DFT results

Calculations on an adlayer of MoCp on Mo(321) (1.11 nm² cell) with rev-vdW-DF2 yield a work function (0.9 per nm²) of 4.13 eV, a mean Bader charge per adsorbate (0.9 per nm²) of -0.04 e, a work function (1.8 per nm²) of 3.79 eV, a mean Bader charge per adsorbate (1.8 per nm²) of -0.16 e, a work function (2.7 per nm²) of 3.71 eV and a mean Bader charge per adsorbate (2.7 per nm²) of -0.18 e. Calculations on initially bare Cu(111), after adsorbing 13.7 O per nm² (0.66 nm² cell) with RPBE//r2SCAN+rVV10 (remark: a rebuilt layer, which a real surface needn't reach; r2SCAN+rVV10 missed its lab check on level shifts) yield a work function of 4.93 eV and a change in work function from the unmodified surface of 0.27 eV.